DFT results

At the r2SCAN+rVV10 level, the reaction C2H4(g) → C2H4* (addition to dangling bonds; one C atom bonds to each site) at the two atoms of one dimer (bare Ge and bare Ge) on otherwise chlorine-terminated Si(001) 2x1 surface (2.36 nm² surface cell) shows a zero-point correction to the activation barrier (from the adsorbed state) of -0.02 eV, a zero-point correction to the transition-state energy (relative to the separated reactants) of 0.06 eV, a zero-point correction to the adsorption energy before reaction of 0.08 eV and a zero-point correction to the reaction energy (from the separated reactants to the product) of 0.11 eV.
At the r2SCAN+rVV10 level, the reaction O-H* + AlMe2Cl → O-AlMeCl* + CH4 (first ligand exchange) on α-cristobalite SiO2(101) with 4.9 single silanols per nm² (1.63 nm² cell) shows a zero-point correction to the activation barrier (from the adsorbed state) of -0.12 eV, a zero-point correction to the transition-state energy (relative to the separated reactants) of -0.06 eV, a zero-point correction to the adsorption energy before reaction of 0.06 eV and a zero-point correction to the reaction energy (from the separated reactants to the separated products) of 0.03 eV.
At the r2SCAN+rVV10 level, the reaction SiH3CH3(g) → SiH2CH3* + H* (dissociative adsorption) at neighbouring atoms of two dimers in one row (bare Si and bare Si) on clean Si(001)-2×1 (2.36 nm² cell) shows a zero-point correction to the activation barrier (from the adsorbed state) of -0.05 eV, a zero-point correction to the transition-state energy (relative to the separated reactants) of -0.03 eV and a zero-point correction to the adsorption energy before reaction of 0.03 eV.